Calculated properties

1. reaction Mo(CH2CHCH2)Cp(CO)2* + O* → Mo(CH2CHCH2)Cp(CO)* + CO2* on Mo(321): r²SCAN+rVV10//rev-vdW-DF2 (remark: this method puts whole depositions too far uphill) reaction energy (each species adsorbed separately) 0.38 eV
2. CH2* → CH* + H* on the Si-terminated TaSi2(10-12) surface: optB88-vdW//rev-vdW-DF2 (remark: not checked against measurements; the surface itself rearranges) reaction energy (each species adsorbed separately) -0.14 eV
3. amorphous SiO2 with 4.1 OH per nm², reaction O-H* + Mo(cht)(CO)3 → O-Mo(CO)3(cht·H)* (Mo(cht)(CO)3 = tricarbonyl(cycloheptatriene)molybdenum) at a full inhibitor layer of butylphosphonic acid (bound by BuPO3H2 + OH* → PC4H10O3* + H2O; 3.4 per nm²), 1.45 nm² cell: r²SCAN+rVV10 (remark: not checked against measurements; one patch of a glass that a learned potential made; the slab has a lower form) reaction energy (from the separated reactants to the adsorbed products) 1.09 eV
4. reaction Rh(acac)2* + O* → Rh(acac)* + CH3C(O)2CHC(CH3)O* on Rh(111), acac: acetylacetonate: optB88-vdW//rev-vdW-DF2 (remark: this method puts whole depositions too far uphill) reaction energy (each species adsorbed separately) 1.65 eV
5. scission of chemisorbed SiH3OH into adsorbed SiH2OH and adsorbed H on CsCl-type RuSi(110) with Ru/Si termination: rev-vdW-DF2 (remark: not checked against measurements) reaction energy (each species adsorbed separately) 0.02 eV
6. pristine W(110), reaction MoO2Cl2 → MoOCl2* + O* at a full inhibitor layer of butylphosphonic acid (bound by BuPO3H2 → PC4H10O3* + ½ H2; 5.4 per nm²), supercell area of 1.48 nm²: r²SCAN+rVV10 (remark: not checked against measurements; other bonds change too; the inhibitors move aside, over an unknown barrier) reaction energy (from the separated reactants to the adsorbed products) -1.42 eV
7. pristine Cu(111), reaction Ru(chd)(CO)3 → Ru(CO)3* + chd* (Ru(chd)(CO)3 = tricarbonyl(1,3-cyclohexadiene)ruthenium), supercell area of 0.88 nm²: r²SCAN+rVV10 (remark: not checked against measurements) reaction energy (from the separated reactants to the adsorbed products, with the surface annealed) -1.77 eV
8. Ir(111) with 3.9 Br per nm² on its terrace, etch step *IrBr2 + *Br → IrBr3(g) (the Ir is an adatom, and takes Br from the terrace), 1.02 nm² cell: rev-vdW-DF2//r²SCAN+rVV10 (remark: not checked against measurements; its electronic state is in doubt; the open-shell product is less sure) reaction energy (to the separated products) 4.64 eV, desorption energy of the gaseous product 4.61 eV
9. TiN(111) surface with a full O monolayer at bulk-continuation N sites, one in three O present as O-H, reaction O-H* + MoCl5 → O-MoCl4* + HCl at a full inhibitor layer of trimethoxy(propyl)silane (bound by Si(nPr)(OMe)3 + H* → SiC5H13O2* + CH4O; 1.8 per nm²), supercell area of 1.62 nm²: optB88-vdW//r²SCAN+rVV10 (remark: not checked against measurements) reaction energy (from the separated reactants to the adsorbed products) -0.96 eV, reaction energy (from the separated reactants to the separated products) -0.55 eV
10. H loss from SiH2* to give SiH* and H* on the Si-terminated (210) facet of HfSi (axis convention b < c < a): rev-vdW-DF2 (remark: not checked against measurements) reaction energy (each species adsorbed separately) 0.29 eV
11. the reaction CHCC* → CH* + C2* on Si-terminated CoSi2(111) precovered with 8.1 O per nm², 1.12 nm² cell: rev-vdW-DF2 (remark: not checked against measurements; the surface itself rearranges; the layer rearranges into a lower form than its reference; an adsorbed state may be short-lived; the layer has a lower arrangement that the search missed; the search may have missed a lower arrangement of the layer; may include a further rebuilding of the surface) reaction energy (each species adsorbed separately) 1.35 eV
12. elementary step *SiCl2OC(CH3)(CHC(CH3)(O)) → *SiClOC(CH3)(CHC(CH3)(O)) + *Cl on the Si termination of RhSi(011) (structure type MnP, cell axes b < a < c): rev-vdW-DF2 (remark: not checked against measurements) reaction energy (each species adsorbed separately) -0.62 eV